DFT results

Task: estimate the r2SCAN result for an In atom (bonded to 6 O; 2.76 Å from the defect) at interstitial H (charge +1; as a hydroxyl; nearest metals Zn at 2.4 Å, Zn at 2.6 Å, In at 2.7 Å, In at 2.7 Å and In at 2.8 Å) in In-Ga-Zn oxide (amorphous, 2:2:1 metal atomic ratio) (remark: not checked against measurements; a learned potential made the glass; without the cell's charged background, about 0.2 eV higher per unit of positive charge; with the core hole its sign may differ).
Answer: initial-state In 1s binding-energy shift (relative to its element's mean in the defect-free film) 0.11 eV and initial-state In 1s binding-energy shift (relative to the same atom without the defect) 0.07 eV

Q: What does HSE06-D3//r2SCAN+rVV10 give for H2S on bare beta-Si3N4(0001) (coverage 0.67 per nm², reacted: split into SH (on Si) and H (on N), 1 S-H bond opened) (remark: not checked against measurements; the surface is metastable, as it has a lower form; other products may be lower)?
A: The reactive adsorption energy from the gas (negative if exothermic) is -3.50 eV.